Crystal  Symmetry  Method  Specific heat at constant volume at 298 K [J/g·K]
La2ZnPtO6  P21/c  r²SCAN  0.321
Ti2Ni2InSb (titanium nickel indium antimonide)  I-42d  r²SCAN  0.307
double perovskite Sm2NiMnO6  -  r2SCAN+U  0.381
KNaPrNbO5  P4/nmm  r²SCAN  0.483
YBi2InO6 (yttrium bismuth indium oxide)  P2_1/c  r²SCAN  0.294
CuMoO3F2  P2_1/m  r²SCAN  0.550
LaTeCl  P4/nmm  r2SCAN+rVV10  0.239
C3F4  Pbcn  r2SCAN+rVV10  0.943
mullite-type Bi2Fe4O9  -  r2SCAN+U  0.375
PbVO3Cl  Pnma  r2SCAN+rVV10  0.349
CsCuS  Cmcm  r2SCAN+rVV10  0.308
Sr2Cu3O5 (strontium copper oxide)  Cmmm  r²SCAN  0.470
γ-lithium orthovanadate  -  r²SCAN  1.04
RbGaCr2O8  C2/m  r²SCAN  0.562
RbSiH3  P21/m  r²SCAN  0.632
Mg(NO3)2·2H2O  P21/c  r2SCAN+rVV10  1.13
Al3O4F  Cc  r²SCAN  0.795
Sr2Bi2Te5  P-3m1  r2SCAN+rVV10  0.179
SrZnMnF6 (strontium zinc manganese fluoride)  P312  r2SCAN+U  0.617
Ag2FeGeS4  I-4  r²SCAN  0.386
BaGe(BO3)2  R-3  r²SCAN  0.478
potassium trisulfide  Cmc2_1  r2SCAN+rVV10  0.662
ZnVO(PO4)  C2/c  r2SCAN+U  0.598
sodium hexachlorotitanate(III)  P2_1/c  r2SCAN+U  0.716